Simulation summary

DFT-PBEsol predicts that InAl2Ga2As5 [Imm2] has a formation enthalpy of -0.33 eV per atom.
MACE-MPA-0 (machine-learned potential) gives TaRh2Al [I4/mmm] a formation enthalpy of -0.77 eV per atom.
DFT-PBEsol predicts that VPd2Ag [P4/mmm] has a formation enthalpy of -0.19 eV per atom.
PET-OMat-S (machine-learned potential) predicts that VYB₄ [P6/mmm, hexagonal] has a formation enthalpy of -0.65 eV per atom.
DFT-PBEsol gives In₂Ag₂SeSTe₂ [C2, monoclinic] a formation enthalpy of -0.29 eV per atom.
DFT-PBEsol gives AlNiRuZr [F4̄3m, cubic] a formation enthalpy of -0.60 eV per atom.
hybrid DFT (HSE06) predicts that TiZn₂GeO₆ [R3, rhombohedral] has a formation enthalpy of -2.04 eV per atom.
DFT-PBEsol predicts that Sc₂B₂AlN₅ [R3m, rhombohedral] has a formation enthalpy of -0.59 eV per atom.